Calculated properties

According to HSE06, hafnium incorporated on the gallium sublattice (Hf<sub>Ga</sub>) in GaAs (gallium arsenide) (charge 0, spin 1/2, about D2 symmetry, nucleus: As with 4 Ga at 2.45 to 2.46 Å, 6.2 Å from the atom with the most spin, mean of 4 alike) (remark: the isotropic part lacks core polarization; in a test radical the isotropic part was over 25% off the all-electron value) has a ⁷⁵As hyperfine principal component A<sub>1</sub> (ordered by increasing magnitude) of 6.60 MHz, a principal HFCC A(⁷⁵As), intermediate in magnitude of 6.79 MHz and a largest-magnitude principal value of the ⁷⁵As hyperfine tensor of 8.28 MHz.

According to HISS, an O vacancy occupied by a single H atom in amorphous In-Ga-Sn-O (In:Ga:Sn = 4:1:1) (mean over sites) (remark: a learned potential made the glass; not checked against measurements; in r2SCAN it would probably ionise first at some sites) has a minimum one-step migration barrier of H from a metal cation to a lattice oxygen, giving OH, in the +1 charge state of 1.25 eV and a lowest barrier for a single H hop between metal atoms, charge state +1 of 1.97 eV.

According to harmonic transition-state theory on r2SCAN+rVV10//rev-vdW-DF2, the reaction NiCp(NO)* → Ni(Cp)* + NO* on Ni/Si-terminated NiSi(111) precovered with 5.2 CH3 per nm² (1.16 nm² cell) (remark: the same calculation in rev-vdW-DF2 missed its lab check on clean surfaces' barriers; the layer rearranges into a higher form than its reference, and a lower one may exist; an adsorbed state may be short-lived; may be too fast, as any rise to the separated fragments isn't counted) has a lg(k<sub>fwd</sub>/s⁻¹) at 200 °C of 9.7, a lg(k<sub>fwd</sub>/s⁻¹) at 300 °C of 10.2 and a lg(k<sub>fwd</sub>/s⁻¹) at 400 °C of 10.5.

According to HSE06 ΔSCF on r2SCAN geometries, calcium incorporated on the hafnium sublattice neighboring zirconium incorporated on the hafnium sublattice (Ca<sub>Hf</sub>–Zr<sub>Hf</sub>) in monoclinic HfO<sub>2</sub> in #14 (charge -2, atom: O with 1 Zr at 1.96 Å, 1 Hf at 2.05 Å and 1 Ca at 2.21 Å, 2.0 Å from the defect) (remark: such values missed their lab check) has an O 1s core-level shift relative to the same site in the perfect crystal of -1.03 eV and an O 1s binding energy minus its site-averaged value in the defect-free lattice of -1.29 eV.

According to rev-vdW-DF2, an ordered monolayer of C6H6O (R-OH → RO* + H*, R = phenyl, H* on a surface anion) on bare (110)-oriented RuO<sub>2</sub> surface (5.1 molecules per nm², 2 per cell) (remark: r2SCAN+rVV10's magnetism here may be an artefact; without spin, though the layer may be magnetic) has a mean count of surface attachment bonds of 1 per molecule and an average adsorbate–substrate bond length d(O–Ru) of 2.06 Å.

According to r2SCAN with HSE06 band edges, the tungsten interstitial (W<sub>i</sub>) in monoclinic ZrO<sub>2</sub> (in the growth that favours it most, with chemical potentials relative to the elements of 0 eV for W) (remark: a lower state may be missing; not checked against measurements) has a formation energy (charge -1, Fermi level at VBM) of 11.26 eV and a formation energy (charge -2, Fermi level at VBM) of 16.02 eV.

At the DD-PBE0 level, interstitial H in a non-crystalline In-Sn-Zn mixed oxide (In:Sn:Zn = 4:1:1 by moles of metal) (150-atom sample no. 2) (remark: a learned potential made the glass; the activation energy is too high, to judge by measurements on In-Ga-Zn oxides) shows a long-range migration enthalpy E<sub>m</sub> from the ground-state site, q = +1 of 1.18 eV.

At the r²SCAN level, an O atom (bonded to 2 Ga and 1 Zn; to 2 Ga and 2 Zn without the defect; 2.58 Å from the defect) at an O vacancy (charge +2; the missing O was bonded to 1 Ga and 2 Zn; nearest metals Zn at 1.8 Å, Zn at 1.8 Å, Ga at 2.9 Å, Zn at 3.1 Å and Zn at 3.5 Å) in a-GaZnO (Ga:Zn = 1:5) (remark: such values missed their lab check; a learned potential made the glass; the sign means little, as η is near 1) shows a ¹⁷O C_Q of -4.35 MHz and an EFG asymmetry parameter η of 0.90.

According to r2SCAN+rVV10, a Cl atom (bonded to Hf) of intact adsorbed HfCl4 on hydroxylated anatase TiO<sub>2</sub>(001) surface (4.7 terminal OH/nm²) (coverage 0.78 per nm²) (remark: the real surface's full reconstruction is left out) has a bond distance R(Cl–Hf) of 2.34 Å and a z coordinate relative to the highest non-hydrogen atom of the slab without adsorbate of 3.2 Å.

At the r²SCAN level, P migration by the interstitial mechanism in IrO2 in P42/mnm (remark: not checked against measurements; reaching this path from the most stable site may cost more) shows a [001] migration barrier ΔE<sub>mig</sub> without zero-point vibrational energy (ZPVE) of 2.45 eV and a [001] migration barrier ΔE<sub>mig</sub> including zero-point vibrational energy (ZPVE) of 2.37 eV.

At the ωB97X-D3(BJ) level, gaseous TiPh(OMe)3⁻ (doublet, anion of: trimethoxo(phenyl)titanium) shows a ∠(O–Ti–O)_max of 122 degrees.

According to r²SCAN, BaF2 in Fm-3m (fluorite-type structure, in tension along [100], other stresses relaxed) (remark: past the first instability in r2SCAN) has a lateral strain normal to both the tensile axis and [010] at 32.5% elongation of -6.0 %, a lateral strain normal to both the tensile axis and [010] at 35% elongation of -5.9 %, a lateral strain normal to both the tensile axis and [010] at 37.5% elongation of -5.6 %, a lateral strain normal to both the tensile axis and [010] at 40% elongation of -5.2 %, a lateral strain normal to both the tensile axis and [010] at 42.5% elongation of -4.8 % and a lateral strain normal to both the tensile axis and [010] at 45% elongation of -4.3 %.

At the TASK level, near-interfacial B_i defect in a SiO<sub>2</sub>/Si<sub>3</sub>N<sub>4</sub> stack (1.1 Å into the amorphous Si3N4 from interface 2, bonded to 1 N + 2 O at charge +3, bonded to 1 N + 1 O + 1 Si at charge -1) (remark: one site in one model; the glass itself may hold the carrier; includes a wider rearrangement of the stack; its rebonding leaves an atom further out short of a bond; the same calculation in HSE06 missed its lab check) shows a Fermi level above the amorphous Si<sub>3</sub>N<sub>4</sub> VBM at which charge states +3 and +1 have equal formation energy of 0.79 eV.

According to r²SCAN, tungsten incorporated on the hafnium sublattice neighboring yttrium incorporated on the hafnium sublattice (W<sub>Hf</sub>–Y<sub>Hf</sub>) in ordered Hf<sub>0.5</sub>Zr<sub>0.5</sub>O<sub>2</sub> in #7 (an ordered alloy, in its lowest form at each charge) (remark: the supercell may bias an open shell's anisotropy; not checked against measurements) has a strain derivative of the formation energy in charge state 0 under tensile biaxial strain in the (001) plane of -45 meV/% and a slope of defect formation energy vs. axial tensile strain, uniaxial stress in the [100] direction, q = 0 of -10 meV/%.

At the r²SCAN level, sulfur incorporated on the carbon sublattice neighboring a vacant carbon site (S<sub>C</sub>–Va<sub>C</sub>) in 4H-SiC (on the hexagonal site of C and the quasi-cubic site of C, net spin 0 μB at charge +2 and 1 μB at charge +1) shows a configuration-coordinate difference ΔQ between the q = +2 and q = +1 equilibrium geometries of 2.60 amu^½ Å and a maximum atomic displacement between charge states +2 and +1 of 0.37 Å.

According to r2SCAN+rVV10//rev-vdW-DF2, the surface dissociation step SiClF* + * → SiCl* + F* on Co/Si-terminated CoSi<sub>2</sub>(110) (remark: not checked against measurements) has a ΔE of reaction with adsorbates at infinite separation of -0.37 eV.

According to RPBE//r2SCAN+rVV10, the etch step (*Si)2(*SiH)SiH + F2(g) → (*Si)2SiHF + *SiHF (F2 breaking the Si-Si dimer bond; doped with As; As in place of a subsurface Si, two bonds from the site) on Si(100)(2×1) with two H atoms per dimer (one on each Si) (1.18 nm² cell) (remark: not checked against measurements; a state is metallic, and so sensitive to the k-mesh; for very heavy doping, and the dopant's effect is uncertain by about 0.1 eV) has an energy of the product state with respect to the non-interacting reactants of -6.85 eV.

At the RPBE on rescaled rev-vdW-DF2 geometries level, subsurface interstitial H under the TiN(100) surface (1.4 H atoms/nm², most stable site up to 2.15 Å deep) (remark: the same calculation in rev-vdW-DF2 missed its lab check on pure metals) shows a dissociative absorption energy of gaseous H<sub>2</sub> per H atom (negative for exothermic uptake) of 2.03 eV.

At the HISS level, cadmium incorporated on the indium sublattice (Cd<sub>In</sub>) in bixbyite In<sub>2</sub>O<sub>3</sub> (on the In site with 6 O neighbours at a mean 2.19 Å, net spin 2 μB at charge +1 and 1 μB at charge 0) (remark: the same atoms are lower as another defect) shows a configuration-coordinate difference ΔQ between the q = +1 and q = 0 equilibrium geometries of 4.25 amu^½ Å and a maximum atomic displacement between charge states +1 and 0 of 0.23 Å.

According to r2SCAN on r2SCAN+rVV10 geometries, a surface O atom (bonded to Si, and to Mn of the adsorbate; accepting an H bond from O; 0.4 Å below the adsorbate-free surface's top heavy atom) beside the adsorbed product of the step O-H* + Mn(EtCp)2 → O-Mn(EtCp)* + EtCpH on α-cristobalite SiO<sub>2</sub>(101) surface with 4.9 single silanol groups per nm² (coverage 0.61 per nm²) (remark: the product may have lower forms) has a Q<sub>Bader</sub> of O (ground state) of -1.52 e and an atoms-in-molecules (AIM) charge on O with the core vacancy present and its charge counted of -0.87 e.

According to HSE06, a Si vacancy with added H near the interface of Si3N4 on Si(001) (3.8 Å into the Si from interface 1) (remark: one site in one model; includes a wider rearrangement of the stack; the passivant doesn't stay bonded at the defect; not checked against measurements) has a binding energy relative to an isolated H atom with the Fermi level at the Si valence band maximum (positive = bound) of 2.91 eV.

At the r²SCAN level, vacancy-mediated antimony diffusion in hexagonal NbSi<sub>2</sub> (niobium silicide) in #180 (on Si's site, paired with a vacancy of Si) (remark: not checked against measurements; activation energies built on it missed their lab check) shows a migration energy for three-dimensional diffusion of 1.19 eV and a peak energy of the highest impurity–vacancy exchange step, measured from the most strongly bound impurity–vacancy pair of 0.91 eV.

According to r2SCAN-D4//ωB97X-D3(BJ), the encounter complex of Ru(CH<sub>2</sub>CHCH<sub>2</sub>)<sub>2</sub> and CH<sub>3</sub>CH<sub>2</sub>I en route to the oxidative-addition product Ru(CH<sub>2</sub>CHCH<sub>2</sub>)<sub>2</sub>(C<sub>2</sub>H<sub>5</sub>)I in the gas phase (singlet) (remark: not checked against measurements) has an enthalpy relative to the separated reactants at 298 K of -79.9 kJ/mol.

According to r2SCAN ΔSCF on r2SCAN+rVV10 geometries, a C atom (in C8H17Cu2N2; bonded to 2 N and C) of the adsorbed product of the step O-H* + [Cu(iPr-amd)]2 → O-Cu2(iPr-amd)* + HiPr-amd (iPr-amd = N,N'-diisopropylacetamidinato) on hydroxyl-terminated α-Al<sub>2</sub>O<sub>3</sub>(0001) at a bridging OH coverage of 15.3 nm⁻² (coverage 0.73 per nm²) (remark: not checked against measurements; the product may have lower forms) has an initial-state part of the C 1s shift (relative to C bonded to 2 N and C in gaseous [Cu(iPr-amd)]2) of -0.02 eV.

According to BEEF-vdW + harmonic transition-state theory on rescaled rev-vdW-DF2 geometries and vibrations, F migration (outward) at ZrSi<sub>2</sub>(021) (Si termination) (axes c < a < b, 1.6 F atoms/nm², from its most stable site 2.58 to 5.16 Å deep to that up to 2.58 Å deep) (remark: not checked against measurements; the saddle leads to a state with a displaced host atom) has a log₁₀ rate constant (s⁻¹) at 200 °C of 9.3, a log₁₀ rate constant (s⁻¹) at 300 °C of 9.9 and a log₁₀ rate constant (s⁻¹) at 400 °C of 10.4.

At the DD-PBE0 on HSE06 geometries level, Mn on Ga's site next to a vacancy of N in wurtzite GaN in P63mc (charge +1, spin 2, about Cs symmetry, nucleus: Mn with 3 N at 1.92 to 1.93 Å, part of the defect and with the most spin) (remark: transition-metal guests' couplings missed their lab check; the orbital term is left out, and may be large) shows a ⁵⁵Mn isotropic hyperfine coupling constant of -30.7 MHz and a uniaxial hyperfine parameter b of manganese-55 (defined by A∥ = a + 2b) of 18.7 MHz.

At the HSE06 ΔSCF on r2SCAN geometries level, an In atom (neighbours O at 2.13, 2.17, 2.17 and 2.22 Å; H at 1.79 Å; nearest metal In at 3.25 Å; 1.79 Å from the defect) at an O vacancy holding one H (charge -1; as H on metal; the missing O was bonded to 2 In, 1 Ga and 1 Zn; nearest metals Ga at 2.1 Å, In at 2.1 Å, Zn at 2.5 Å, In at 2.5 Å and In at 3.6 Å) in amorphous mixed oxide of indium, gallium and zinc in the atomic proportions 3:2:1 (remark: not checked against measurements; a learned potential made the glass; metals trap two of the electrons, and in HSE06 such forms are almost never as stable as charge +1; includes a lasting rearrangement of the glass; without the cell's charged background, about 0.2 eV higher per unit of positive charge) shows a core-electron binding energy shift ΔCEBE of In 3d from the In mean in the defect-free film of -0.30 eV.

According to r2SCAN ΔSCF on r2SCAN+rVV10 geometries, a C atom (in C6H5CoO; bonded to O and Co, and to 3 Ti of the surface) of the adsorbed product of the step CoCp(CO)2 → Co(C5H5)(CO)* + CO* on bare Ti(0001) slab (coverage 0.84 per nm²) (remark: its lab check passed, but had no case like this; the product may have lower forms) has a C 1s BE (vs. E<sub>F</sub>, one-point calibration to experiment) of 283.94 eV.

At the RPBE//rev-vdW-DF2 level, atomic H adsorbed on Ru(10-15) precovered with 1.2 dmbd per nm² (1.69 nm² cell, dmbd: 2,3-dimethylbutadiene) (remark: the same calculation in rev-vdW-DF2 missed its lab check on clean surfaces) shows a formation energy w.r.t. H<sub>2</sub> gas of -0.57 eV.

According to r²SCAN, gold incorporated on the gallium sublattice (Au<sub>Ga</sub>) in cubic ordered Ga<sub>0.75</sub>Al<sub>0.25</sub>P in #215 (an ordered alloy) has a nearest-neighbour Au–P distance, charge state -1 of 2.41 Å, an off-center displacement of Au (charge state -1) of 0.02 Å, a nearest-neighbour Au–P distance, charge state -2 of 2.41 Å and an off-center displacement of Au (charge state -2) of 0.02 Å.

At the r²SCAN level, strontium and titanium co-doped GaN, rocksalt phase, at 4.17% and 4.17% of the cation sites, respectively (stress-free, one quasi-random Ga44Sr2Ti2N48 cell) (remark: the same calculation in r2SCAN+rVV10 missed its lab check) shows an energy referenced to the wurtzite polymorph of 835.8 meV per formula unit.

According to rev-vdW-DF2, atomic F adsorbate on Si-terminated tetragonal WSi<sub>2</sub>(112) with a preadsorbed F density of 12.1 per nm² (1.24 nm² cell) (remark: this method missed its lab check on clean surfaces; the surface itself rearranges; the layer has a lower arrangement that the search missed; the search may have missed a lower arrangement of the layer; may include a further rebuilding of the surface) has an adsorption energy E<sub>ads</sub> (negative = bound) of -4.75 eV and a change in adsorption energy relative to the clean surface (positive = weaker binding) of 0.91 eV.